Simulation summary

Crystal  System  Theory  Remark  Shortest O–H distance between the molecule and an inhibitor (O in the molecule, H in the inhibitor) [Å]  Vertical position of the precursor's Mo atom relative to the topmost non-hydrogen atom of the unperturbed layer, positive above [Å]  net Bader charge on the adsorbed molecule [e]
bare W(110)  Mo(CO)6 adsorbed on a full inhibitor layer of butyl(dimethylamino)dimethylsilane (bound by SiMe2(nBu)(NMe2) → SiC8H20N* + ½ H2; 2.0 per nm²), 1.48 nm² cell  r²SCAN+rVV10  it binds more strongly between the inhibitors  2.52  0.1  -0.09